Computed values

formula, space group, case, theory, remark, result
double perovskite La2ZnPtO6, -, -, r2SCAN, -, F_vib including zero-point energy at 50 K 56 meV/atom; F_vib including zero-point energy at 100 K 54 meV/atom; F_vib including zero-point energy at 200 K 42 meV/atom; F_vib including zero-point energy at 298 K 22 meV/atom; F_vib including zero-point energy at 600 K -77 meV/atom; F_vib including zero-point energy at 1000 K -266 meV/atom
monoclinic LiErO2, "P21/c, #14", calculated at 300 K, r2SCAN, -, percentage ratio of third-order to harmonic forces under classical thermal sampling 17; percentage contribution of four-phonon processes to the scattering of heat-carrying phonons 5; off-diagonal contribution to lattice thermal conductivity in percent 8
tetragonal Sm2InGe2, "P4/mbm, #127", -, r2SCAN, -, "λ 0.54; share of the total EPC constant due to the three lowest-frequency phonon branches 20 %; superconducting T_c without 4f moments 1.2 K; anisotropic-gap critical temperature with the 4f electrons treated as non-magnetic 1.4 K; McMillan T_c neglecting 4f magnetic moments 1.3 K; T_c (Allen-Dynes, no 4f moments) 1.4 K"
SrBi2Nb2O9, Cmc21, -, r2SCAN, signs depend on the cell's orientation, linear electrooptic coefficient r33 (electronic only) 1.60 pm/V; linear electrooptic coefficient r23 (electronic only) 0.74 pm/V; linear electrooptic coefficient r42 (electronic only) 0.75 pm/V; linear electrooptic coefficient r51 (electronic only) 0.31 pm/V; linear electrooptic coefficient r13 (electronic only) 0.31 pm/V